Calculated properties

Li4NbO4 (I4/m, no. 87); r2SCAN; minimum ħω_p over polarizations 0.08 eV; second-largest principal plasma energy ħω_p as a fraction of the largest 0.01; fraction of incident solar radiation absorbed by a flat surface 61 %; visible light transmittance of a film 200 nm thick 78 %; quasi-static Q_LSPR (−ε_1/ε_2) at 555 nm 0.00; reflectance at 555 nm 40 %
MgSc3CrZr3N8 (P2/m, no. 10); r2SCAN; minimum ħω_p over polarizations 1.60 eV; second-largest principal plasma energy ħω_p as a fraction of the largest 0.73; fraction of incident solar radiation absorbed by a flat surface 59 %; visible light transmittance of a film 10 nm thick 73 %; quasi-static Q_LSPR (−ε_1/ε_2) at 633 nm 0.00; reflectance at 633 nm 13 %
In5SnO8 (F-43m, no. 216); r2SCAN+rVV10; minimum ħω_p over polarizations 2.00 eV; second-largest principal plasma energy ħω_p as a fraction of the largest 1; fraction of incident solar radiation absorbed by a flat surface 75 %; visible light transmittance of a film 200 nm thick 1 %; quasi-static Q_LSPR (−ε_1/ε_2) at 555 nm 0.00; reflectance at 555 nm 29 %
LaTa2O6 (P4/mmm, no. 123); r2SCAN; minimum ħω_p over polarizations 2.39 eV; second-largest principal plasma energy ħω_p as a fraction of the largest 1; fraction of incident solar radiation absorbed by a flat surface 69 %; visible light transmittance of a film 10 nm thick 91 %; quasi-static Q_LSPR (−ε_1/ε_2) at 633 nm 0.00; reflectance at 633 nm 7 %
Li3Hg (Pm-3m, no. 221); r2SCAN; minimum ħω_p over polarizations 6.72 eV; second-largest principal plasma energy ħω_p as a fraction of the largest 1; fraction of incident solar radiation absorbed by a flat surface 11 %; visible light transmittance of a film 10 nm thick 46 %; quasi-static Q_LSPR (−ε_1/ε_2) at 633 nm 4.15; reflectance at 633 nm 90 %
Cs8Te (I4/m, no. 87); r2SCAN; minimum ħω_p over polarizations 1.60 eV; second-largest principal plasma energy ħω_p as a fraction of the largest 0.58; fraction of incident solar radiation absorbed by a flat surface 58 %; visible light transmittance of a film 200 nm thick 18 %; quasi-static Q_LSPR (−ε_1/ε_2) at 555 nm 0.00; reflectance at 555 nm 6 %
CaZr3N4 (Pm-3m, no. 221); r2SCAN; minimum ħω_p over polarizations 6.17 eV; second-largest principal plasma energy ħω_p as a fraction of the largest 1; fraction of incident solar radiation absorbed by a flat surface 38 %; visible light transmittance of a film 10 nm thick 88 %; quasi-static Q_LSPR (−ε_1/ε_2) at 633 nm 2.05; reflectance at 633 nm 69 %
ordered CaNdTe0.5Se1.5 (I4/mmm, no. 139); r2SCAN; minimum ħω_p over polarizations 4.11 eV; second-largest principal plasma energy ħω_p as a fraction of the largest 1; fraction of incident solar radiation absorbed by a flat surface 56 %; visible light transmittance of a film 10 nm thick 88 %; quasi-static Q_LSPR (−ε_1/ε_2) at 633 nm 0.00; reflectance at 633 nm 11 %
KBa3Ca12Nb16O48 (Fm-3, no. 202), wavelength: 633, thickness: 10; r2SCAN; minimum ħω_p over polarizations 4.01 eV; second-largest principal plasma energy ħω_p as a fraction of the largest 1; transparency bandwidth above the lowest plasmon energy 2.74 eV; reflectance at 633 nm 67 %; quasi-static Q_LSPR (−ε_1/ε_2) at 633 nm 2.35; L* 42
Sr4RuSi (P4/nmm, no. 129), wavelength: 633, thickness: 10; PBEsol; minimum ħω_p over polarizations 1.07 eV; second-largest principal plasma energy ħω_p as a fraction of the largest 1; reflectance at 633 nm 57 %; quasi-static Q_LSPR (−ε_1/ε_2) at 633 nm 0.66; L* 78; CIELAB red–green component 1
Ba3Nb3W2O15 (P4/m); r2SCAN; minimum ħω_p over polarizations 1.46 eV; second-largest principal plasma energy ħω_p as a fraction of the largest 0.35; fraction of incident solar radiation absorbed by a flat surface 53 %; visible light transmittance of a film 10 nm thick 98 %; quasi-static Q_LSPR (−ε_1/ε_2) at 633 nm 0.00; reflectance at 633 nm 5 %
La2MgS3 (P-3m1, no. 164); r2SCAN+rVV10; minimum ħω_p over polarizations 0.69 eV; second-largest principal plasma energy ħω_p as a fraction of the largest 1; fraction of incident solar radiation absorbed by a flat surface 52 %; visible light transmittance of a film 200 nm thick 2 %; quasi-static Q_LSPR (−ε_1/ε_2) at 555 nm 0.25; reflectance at 555 nm 25 %
Pr2MgSn4 (Pnma), wavelength: 633, thickness: 10; PBEsol; minimum ħω_p over polarizations 2.23 eV; second-largest principal plasma energy ħω_p as a fraction of the largest 0.91; reflectance at 633 nm 59 %; quasi-static Q_LSPR (−ε_1/ε_2) at 633 nm 0.10; L* 81; CIELAB red–green component 0.00
Cu5S2Cl3 (C2, no. 5), wavelength: 555, thickness: 200; PBEsol; minimum ħω_p over polarizations 1.87 eV; second-largest principal plasma energy ħω_p as a fraction of the largest 0.73; transparency bandwidth above the lowest plasmon energy 0.42 eV; reflectance at 555 nm 13 %; quasi-static Q_LSPR (−ε_1/ε_2) at 555 nm 0.00; L* 40
Ga7N6 (R3m, no. 160); r2SCAN; minimum ħω_p over polarizations 0.06 eV; second-largest principal plasma energy ħω_p as a fraction of the largest 1; fraction of incident solar radiation absorbed by a flat surface 71 %; visible light transmittance of a film 200 nm thick 34 %; quasi-static Q_LSPR (−ε_1/ε_2) at 555 nm 0.00; reflectance at 555 nm 13 %
Al3Se4 (R-3m, no. 166); r2SCAN+rVV10; minimum ħω_p over polarizations 0.70 eV; second-largest principal plasma energy ħω_p as a fraction of the largest 1; fraction of incident solar radiation absorbed by a flat surface 63 %; visible light transmittance of a film 10 nm thick 88 %; quasi-static Q_LSPR (−ε_1/ε_2) at 633 nm 0.00; reflectance at 633 nm 9 %
ZnB4N4 (P-3m1); r2SCAN; minimum ħω_p over polarizations 0.00 eV; second-largest principal plasma energy ħω_p as a fraction of the largest 1; fraction of incident solar radiation absorbed by a flat surface 67 %; visible light transmittance of a film 10 nm thick 79 %; quasi-static Q_LSPR (−ε_1/ε_2) at 633 nm 0.00; reflectance at 633 nm 10 %
KTe2 (Immm, no. 71); r2SCAN; minimum ħω_p over polarizations 0.42 eV; second-largest principal plasma energy ħω_p as a fraction of the largest 0.89; fraction of incident solar radiation absorbed by a flat surface 32 %; visible light transmittance of a film 10 nm thick 79 %; quasi-static Q_LSPR (−ε_1/ε_2) at 633 nm 10.56; reflectance at 633 nm 68 %
AgPd2Al5O8(OH)2 (P2/m, no. 10); r2SCAN; minimum ħω_p over polarizations 0.02 eV; second-largest principal plasma energy ħω_p as a fraction of the largest 0.93; fraction of incident solar radiation absorbed by a flat surface 75 %; visible light transmittance of a film 200 nm thick 13 %; quasi-static Q_LSPR (−ε_1/ε_2) at 555 nm 0.00; reflectance at 555 nm 14 %
SrBiTiNbO6 (F-43m, no. 216); r2SCAN; minimum ħω_p over polarizations 4.21 eV; second-largest principal plasma energy ħω_p as a fraction of the largest 1; fraction of incident solar radiation absorbed by a flat surface 37 %; visible light transmittance of a film 10 nm thick 85 %; quasi-static Q_LSPR (−ε_1/ε_2) at 633 nm 2.21; reflectance at 633 nm 71 %
MgZr3CN3 (Pm-3m); r2SCAN; minimum ħω_p over polarizations 4.57 eV; second-largest principal plasma energy ħω_p as a fraction of the largest 1; fraction of incident solar radiation absorbed by a flat surface 60 %; visible light transmittance of a film 200 nm thick 4 %; quasi-static Q_LSPR (−ε_1/ε_2) at 555 nm 0.00; reflectance at 555 nm 18 %
MgTiON (P4/mmm, no. 123); r2SCAN; minimum ħω_p over polarizations 2.30 eV; second-largest principal plasma energy ħω_p as a fraction of the largest 1; fraction of incident solar radiation absorbed by a flat surface 46 %; visible light transmittance of a film 10 nm thick 89 %; quasi-static Q_LSPR (−ε_1/ε_2) at 633 nm 2.17; reflectance at 633 nm 53 %
GaHfNBr (Pmmn, no. 59); r2SCAN+rVV10; minimum ħω_p over polarizations 0.18 eV; second-largest principal plasma energy ħω_p as a fraction of the largest 0.90; fraction of incident solar radiation absorbed by a flat surface 48 %; visible light transmittance of a film 10 nm thick 84 %; quasi-static Q_LSPR (−ε_1/ε_2) at 633 nm 1.11; reflectance at 633 nm 57 %
LiMgIrSn (F-43m, no. 216); r2SCAN+rVV10; minimum ħω_p over polarizations 6.71 eV; second-largest principal plasma energy ħω_p as a fraction of the largest 1; fraction of incident solar radiation absorbed by a flat surface 34 %; visible light transmittance of a film 10 nm thick 44 %; quasi-static Q_LSPR (−ε_1/ε_2) at 633 nm 0.30; reflectance at 633 nm 44 %